Calculated properties

Formula & Case & Functional & Remark & Result \\
\hline
InGaZnO$_4$ (space group R3m) doped with 1.4×10²¹ cm⁻³ Sb on 11.1% of the Zn sites & crystal with Ga and Zn in separate layers, periodic array of neutral dopants, at the undoped r2SCAN lattice, site symmetry m, no spin-orbit coupling & LAK on r²SCAN geometries & not checked against measurements; another form is close in energy, and other methods may prefer it & calculated mean energy of the in-gap impurity band above the valence band maximum 1.43 eV; calculated offset from the valence band maximum to the bottom of the in-gap dopant band 1.06 eV; calculated maximum energy of the in-gap impurity band (IB), referenced to E$_v$ 1.51 eV; filling fraction of the dopant-induced band in the gap 100 %; Sb character of the in-gap impurity band 30 %; combined contribution of the sites adjacent to the Sb dopant to the in-gap defect band 48 % \\
diamond (Fd-3m) with Ga on 3.12% of the C sites (5.5×10²¹ cm⁻³) & periodic array of neutral dopants, at the undoped r2SCAN lattice, no spin-orbit coupling & LAK on r²SCAN geometries & not checked against measurements; its carriers are neither clearly free nor bound; the valence band edge is ill-defined & calculated mean energy of the in-gap impurity band above the valence band maximum 0.34 eV; calculated offset from the valence band maximum to the bottom of the in-gap dopant band -0.29 eV; calculated maximum energy of the in-gap impurity band (IB), referenced to E$_v$ 1.01 eV; filling fraction of the dopant-induced band in the gap 59 %; Ga character of the in-gap impurity band 21 %; combined contribution of the sites adjacent to the Ga dopant to the in-gap defect band 33 % \\